DFT results

Within HSE, C on O's site next to Sn on Hf's site in monoclinic HfO2 (P21/c) (in its lowest form at each charge) (remark: not checked against measurements) is found to have a lowest principal value of the elastic dipole tensor for q = -2, EF = E_VBM (positive = expansive) of 5.4 eV, an intermediate principal component of the defect elastic dipole in charge state -2, Fermi energy at the valence-band maximum, positive for a defect that expands the host of 10.3 eV and a largest principal elastic dipole component, q = -2, Fermi level referenced to and set at the VBM (positive sign for lattice dilation) of 19.9 eV.